DFT results

[DFT-PBEsol] Y₅PtSe₄ (I4/mmm): arithmetic mean of the Voigt and Reuss shear moduli = 39.10 GPa, isotropic Young's modulus in the Voigt–Reuss–Hill (VRH) scheme = 101.5 GPa, elastic tensor component C11 = 138.0 GPa, elastic tensor component C12 = 94.15 GPa, elastic tensor component C13 = 38.21 GPa, elastic tensor component C33 = 143.1 GPa
[MACE-MPA-0 (machine-learned potential)] ordered Zr₄NiAl₀.₅Ga₀.₅ (P422): arithmetic mean of the Voigt and Reuss shear moduli = 34.66 GPa, isotropic Young's modulus in the Voigt–Reuss–Hill (VRH) scheme = 93.99 GPa, highest phonon frequency at q = 0 for the cell used in the calculation = 258.4 1/cm, mixing enthalpy with respect to P4/mcc Zr₄NiAl and P4/mcc Zr₄NiGa = -4.184 meV per atom, VRH Poisson's ratio = 0.356, isotropic aggregate VP = 4.828 km/s
[MACE-MPA-0 (machine-learned potential)] YNiSiN (P4/nmm): arithmetic mean of the Voigt and Reuss shear moduli = 57.25 GPa, isotropic Young's modulus in the Voigt–Reuss–Hill (VRH) scheme = 146.7 GPa, elastic tensor component C11 = 152.1 GPa, elastic tensor component C12 = 71.75 GPa, elastic tensor component C13 = 93.95 GPa, elastic tensor component C33 = 205.3 GPa
[PET-OMat-S+D3(BJ) (machine-learned potential)] ordered In₀.₅Ga₀.₅S₀.₅Se₀.₅ (R3m): arithmetic mean of the Voigt and Reuss shear moduli = 18.78 GPa, isotropic Young's modulus in the Voigt–Reuss–Hill (VRH) scheme = 46.95 GPa, elastic tensor component C11 = 84.44 GPa, elastic tensor component C12 = 24.22 GPa, elastic tensor component C13 = 11.34 GPa, elastic tensor component C33 = 40.92 GPa
[optB88-vdW] LuTlPo₂ (R3̄m): arithmetic mean of the Voigt and Reuss shear moduli = 19.60 GPa, isotropic Young's modulus in the Voigt–Reuss–Hill (VRH) scheme = 49.09 GPa, elastic tensor component C11 = 59.39 GPa, elastic tensor component C12 = 16.27 GPa, elastic tensor component C13 = 23.34 GPa
[DFT (r2SCAN)] InAlBP₃ (Cm): arithmetic mean of the Voigt and Reuss shear moduli = 59.63 GPa, isotropic Young's modulus in the Voigt–Reuss–Hill (VRH) scheme = 148.3 GPa, VRH Poisson's ratio = 0.243, isotropic aggregate VP = 6.941 km/s, polycrystalline shear wave velocity = 4.042 km/s, Debye temperature from elastic wave velocities = 503.7 K
[DFT-PBEsol] Ba₂CdSb₂ (Ibam): arithmetic mean of the Voigt and Reuss shear moduli = 15.67 GPa, isotropic Young's modulus in the Voigt–Reuss–Hill (VRH) scheme = 40.91 GPa, VRH Poisson's ratio = 0.305
[DFT-PBEsol] BaSrSi (Pnma): arithmetic mean of the Voigt and Reuss shear moduli = 16.65 GPa, isotropic Young's modulus in the Voigt–Reuss–Hill (VRH) scheme = 42.05 GPa, VRH Poisson's ratio = 0.262, isotropic aggregate VP = 3.565 km/s, polycrystalline shear wave velocity = 2.023 km/s, Debye temperature from elastic wave velocities = 205.9 K
[PET-MAD-S 1.6 (machine-learned potential)] ordered Mg₀.₂₅Cd₀.₇₅S₀.₂₅Te₀.₇₅ (P3m1): arithmetic mean of the Voigt and Reuss shear moduli = 13.37 GPa, isotropic Young's modulus in the Voigt–Reuss–Hill (VRH) scheme = 36.21 GPa, elastic tensor component C11 = 59.89 GPa, elastic tensor component C12 = 32.88 GPa, elastic tensor component C13 = 28.94 GPa, elastic tensor component C33 = 70.89 GPa
[PET-OMAD-S (machine-learned potential)] MgZn3W4N8 (C2/m): arithmetic mean of the Voigt and Reuss shear moduli = 106.7 GPa, isotropic Young's modulus in the Voigt–Reuss–Hill (VRH) scheme = 282.5 GPa, highest phonon frequency at q = 0 for the cell used in the calculation = 744.7 1/cm, mixing enthalpy with respect to P63/mmc MgWN₂ and P63/mmc ZnWN₂ = -4.170 meV per atom, VRH Poisson's ratio = 0.324, isotropic aggregate VP = 6.003 km/s
[MACE-MPA-0 (machine-learned potential)] Pt₂Au₃Ag₂ (C2/m): arithmetic mean of the Voigt and Reuss shear moduli = 35.96 GPa, isotropic Young's modulus in the Voigt–Reuss–Hill (VRH) scheme = 99.32 GPa, VRH Poisson's ratio = 0.381, isotropic aggregate VP = 3.365 km/s, polycrystalline shear wave velocity = 1.476 km/s, Debye temperature from elastic wave velocities = 192.2 K
[PET-OMAD-S (machine-learned potential)] Pd₇Cu₄Ga (P3̄m1): arithmetic mean of the Voigt and Reuss shear moduli = 33.85 GPa, isotropic Young's modulus in the Voigt–Reuss–Hill (VRH) scheme = 95.32 GPa, elastic tensor component C11 = 273.0 GPa, elastic tensor component C12 = 146.1 GPa, elastic tensor component C13 = 99.92 GPa, elastic tensor component C33 = 319.5 GPa
[SevenNet-l3i5 (machine-learned potential)] CsAg₂Br₂Cl (Ama2): arithmetic mean of the Voigt and Reuss shear moduli = 3.83 GPa, isotropic Young's modulus in the Voigt–Reuss–Hill (VRH) scheme = 10.00 GPa, highest phonon frequency at q = 0 for the cell used in the calculation = 221.8 1/cm, mixing enthalpy with respect to Cmcm CsAg₂Br₃ and Cmcm CsAg₂Cl₃ = -1.369 meV per atom, VRH Poisson's ratio = 0.305, isotropic aggregate VP = 1.808 km/s
[MACE-MPA-0 (machine-learned potential)] LiVTiSe4 (Cm): arithmetic mean of the Voigt and Reuss shear moduli = 21.33 GPa, isotropic Young's modulus in the Voigt–Reuss–Hill (VRH) scheme = 52.95 GPa, VRH Poisson's ratio = 0.241, isotropic aggregate VP = 3.584 km/s, polycrystalline shear wave velocity = 2.094 km/s, Debye temperature from elastic wave velocities = 252.4 K
[MACE-MPA-0 (machine-learned potential)] RuCo₂Cu (I4̄m2): arithmetic mean of the Voigt and Reuss shear moduli = 90.30 GPa, isotropic Young's modulus in the Voigt–Reuss–Hill (VRH) scheme = 234.3 GPa, elastic tensor component C11 = 261.3 GPa, elastic tensor component C12 = 160.2 GPa, elastic tensor component C13 = 152.3 GPa, elastic tensor component C33 = 280.6 GPa
[EAM (force field)] AgAl5 (P-3m1): arithmetic mean of the Voigt and Reuss shear moduli = 27.66 GPa, isotropic Young's modulus in the Voigt–Reuss–Hill (VRH) scheme = 75.06 GPa, elastic tensor component C11 = 127.5 GPa, elastic tensor component C12 = 69.78 GPa, elastic tensor component C13 = 65.56 GPa, elastic tensor component C33 = 128.4 GPa